rev-vdW-DF2 gives the band of the O-H stretch of hydrogen-bonded OH bonded to Si (the higher in wavenumber of 2 such; one mode per cell) at the reacting site before the step Sn-O-H* + HfCl4 → Sn-O-HfCl3* + HCl (earlier: SnCl4 binds at O-H and loses Cl as HCl, then H2O replaces the grafted group's Cl with OH, releasing HCl (three times)) on low-cristobalite SiO2(101) (single-silanol coverage: 4.9 nm⁻²) (1.6 nm² cell) (remark: such values missed their lab check in r2SCAN+rVV10) a harmonic wavenumber of 3297 cm-1.